- scandium indium aluminum nitride (Sc₂InAlN₄) [Cmmm], Cd-on-Sc substitution (CdSc), on 1 of 8 sublattice sites: r2SCAN substitution energy 6.7 eV
- K3H2GeNO3 [P-1], Si substituting for Ge, 1 in 4: PBEsol substitution energy -3.2 eV
- Ni-In-Sn compound Ni₃InSn₂ [P6/mmm], Ga-on-In substitution (GaIn), on 1 of 6 sublattice sites: MACE-MPA-0 (machine-learned potential) substitution energy -0.1 eV
- ZrFe3B2 [P6/mmm], Cr substituting for Fe, 1 in 18: r2SCAN substitution energy 0.1 eV
- InAgAu₂Y₃Mg₂ [Cm], Cu-on-Au substitution (CuAu), on 1 of 6 sublattice sites: PBEsol substitution energy 1.5 eV
- indium gallium selenide (InGaSe₂) [Pmm2], Ge-on-Ga substitution (GeGa) (site 2 of 2), on 1 of 8 sublattice sites: r2SCAN+D3(BJ) substitution energy 1.8 eV
- Ag-In compound Ag₃In [C2/m], Ge-on-In substitution (GeIn), on 1 of 8 sublattice sites: r2SCAN+SOC (remark: doubtful: it includes the strain energy of another functional's geometry) substitution energy 0.9 eV
- strontium silicide (SrSi₆) [Cmcm], Al-on-Si substitution (AlSi) (site 2 of 3), on 1 of 36 sublattice sites: r2SCAN substitution energy -0.3 eV
- B2 CoTi, Pt-on-Ti substitution (PtTi), on 1 of 16 sublattice sites: PBEsol substitution energy -0.8 eV
- half-Heusler RhScTe, Ru-on-Rh substitution (RuRh), on 1 of 8 sublattice sites: r2SCAN+rVV10 substitution energy 1.3 eV
- B3P2Sb [P3m1], Te substituting for P (site 4 of 4), 1 in 16: vdW-DF2 (remark: doubtful: it includes the strain energy of another functional's geometry) substitution energy 3.4 eV
- Ti-Co-Al compound Ti₆Co₇Al₁₆ [Fm3̄m], W-on-Ti substitution (WTi), on 1 of 6 sublattice sites: r2SCAN (remark: doubtful: it includes the strain energy of another functional's geometry) substitution energy 0.6 eV
- Al₂PtCo₂IrMn₂ [P4̄m2], Ni-on-Co substitution (NiCo) (site 1 of 2), on 1 of 8 sublattice sites: PET-OMat-S (machine-learned potential) substitution energy -0.1 eV
- ZnMgSSe [Cm], Cu-on-Zn substitution (CuZn) (site 1 of 3), on 1 of 9 sublattice sites: vdW-DF2 (remark: doubtful: it includes the strain energy of another functional's geometry) substitution energy 1.8 eV
- Cr-Ni compound CrNi₅ [P6̄2m], Al-on-Ni substitution (AlNi) (next to 3 Cr and 9 Ni), on 1 of 30 sublattice sites: BEEF-vdW (remark: doubtful: it includes the strain energy of another functional's geometry) substitution energy -1.1 eV
- Np [P4/nmm], Zr substituting for Np (site 2 of 2), 1 in 32: r2SCAN substitution energy 1.5 eV